Computed values

| Compound | Symmetry | Method | Theoretical E_gap [eV] |
|---|---|---|---|
| La3ScP5 | P63/mcm | HSE06 | 0.00 |